{"compound": "Pd2Au3AgIn3", "space_group": "P-62m", "system": "at 2.5 GPa", "method": "MVS", "remark": "doubtful", "DOS near EF (about ±0.2 eV) [states/eV per atom]": 0.288}
{"compound": "monoclinic intermetallic Cr7Ga3", "space_group": "C2/m", "system": "uniaxial [010] strain of +4.5%", "method": "DFT-PBEsol", "remark": "doubtful", "DOS near EF (about ±0.2 eV) [states/eV per atom]": 0.456, "spin polarisation in the vicinity of the Fermi level [%]": -23.84, "maximum local spin moment [μB]": 2.003, "total energy per atom referenced to zero strain [meV atom⁻¹]": 14.27, "uniaxial stress σ (positive in tension) [GPa]": 8.353}
{"compound": "Ti4TaC5", "space_group": "I4/m", "system": "on the lattice of Zr4TaC5", "method": "DFT-r2SCAN", "DOS near EF (about ±0.2 eV) [states/eV per atom]": 0.245, "GH [GPa]": 111.2, "Hill-averaged Young's modulus [GPa]": 249.4, "elastic stiffness coefficient c11 [GPa]": 229.2, "elastic stiffness coefficient c12 [GPa]": 29.14, "elastic stiffness coefficient c13 [GPa]": 67.97}
{"compound": "EuNi2Sb2", "space_group": "I4/mmm", "method": "DFT-PBEsol", "DOS near EF (about ±0.2 eV) [states/eV per atom]": 1.342, "spin polarisation in the vicinity of the Fermi level [%]": 64.71, "maximum local spin moment [μB]": 6.519}
{"compound": "orthorhombic intermetallic CrRhNi6", "space_group": "Fmmm", "method": "GAM", "DOS near EF (about ±0.2 eV) [states/eV per atom]": 1.772, "spin polarisation in the vicinity of the Fermi level [%]": -18.48, "maximum local spin moment [μB]": 2.184}
{"compound": "tetragonal intermetallic CoCuIn", "space_group": "I4mm", "system": "at a pressure of 12 GPa", "method": "HISS", "DOS near EF (about ±0.2 eV) [states/eV per atom]": 0.219, "average vF [10⁵ m/s]": 9.828}
{"compound": "B2 PdAl", "space_group": "Pm-3m", "system": "uniaxial [111] strain of -0.5%", "method": "DFT-PBEsol", "DOS near EF (about ±0.2 eV) [states/eV per atom]": 0.316, "average vF [10⁵ m/s]": 10.42, "total energy per atom referenced to zero strain [meV atom⁻¹]": 0.350, "uniaxial stress σ (positive in tension) [GPa]": -1.199}
{"compound": "tetragonal yttrium disilicide", "method": "N12", "DOS near EF (about ±0.2 eV) [states/eV per atom]": 0.434}
{"compound": "hexagonal intermetallic FeGa2Al6", "space_group": "P-62m", "method": "SCAN", "DOS near EF (about ±0.2 eV) [states/eV per atom]": 0.293, "spin polarisation in the vicinity of the Fermi level [%]": 2.40, "maximum local spin moment [μB]": 0.913}
{"compound": "orthorhombic intermetallic Ag5Al4", "space_group": "Immm", "system": "biaxial ε∥ = +1.2%, (010) plane", "method": "DFT (LDA)", "DOS near EF (about ±0.2 eV) [states/eV per atom]": 0.363}
{"compound": "orthorhombic intermetallic IrCo3", "space_group": "Imm2", "method": "DFT-HSE06", "DOS near EF (about ±0.2 eV) [states/eV per atom]": 0.361, "spin polarisation in the vicinity of the Fermi level [%]": -21.33, "maximum local spin moment [μB]": 2.089}
{"compound": "trigonal barium gadolinium selenide BaGd2Se3", "space_group": "P-3m1", "method": "LDA+U", "remark": "not the ground state", "DOS near EF (about ±0.2 eV) [states/eV per atom]": 0.394, "spin polarisation in the vicinity of the Fermi level [%]": 6.41, "maximum local spin moment [μB]": 6.930}